DFT results

| Formula | Case | Method | Remark | Result |
|---|---|---|---|---|
| B19 WIr | r2SCAN-relaxed structure, b < a < c | HSE06 + Boltzmann transport with a constant relaxation time | the same calculation in r2SCAN missed its lab check on Hall coefficients for a constant mean free path | ordinary Hall effect (OHE) coefficient in a weak a-axis magnetic field at 295 K (negative for electrons) 2.13 ×10⁻¹⁰ m³/C; ordinary Hall effect (OHE) coefficient in a weak b-axis magnetic field at 295 K (negative for electrons) 2.64 ×10⁻¹⁰ m³/C; weak-field ordinary Hall constant at 295 K for a c-axis field (positive if hole-like) 1.17 ×10⁻¹⁰ m³/C; 295 K ordinary Hall coeff. (low field, avg. over directions, − for electrons, + for holes) 1.98 ×10⁻¹⁰ m³/C |
| the reaction cyclo[C(CH3)(SiH3)CHCHCHCH]* → (MeCp)* + SiH3* on Sc/Si-terminated ScSi(010) (axes c < a < b) | - | harmonic transition-state theory on RPBE//rev-vdW-DF2 | the program warned about an electronic state; it probably has a faster way to split | log₁₀ of the forward rate constant k_f (s⁻¹) at 200 °C 9.7; log₁₀ of the forward rate constant k_f (s⁻¹) at 300 °C 10.4; log₁₀ of the forward rate constant k_f (s⁻¹) at 400 °C 10.8; log10(k_rev/s⁻¹) at 300 °C, per site at unit coverages -2.3; log10 of the reactive sticking coefficient at 300 °C -1.5 |
| HI on Al-terminated γ-TiAl(110) | - | rev-vdW-DF2 | this method missed its lab check | E_ad (negative = bound) -0.29 eV |
| amorphous In-Ga-Zn oxide (In:Ga:Zn = 4:2:3) | Zn atom (bonded to 4 O at 1.91 to 2.06 Å), defect-free, quenched sample 2 | HSE06 on r2SCAN geometries | such values missed their lab check; a learned potential made the glass | C_Q(⁶⁷Zn) 25.7 MHz |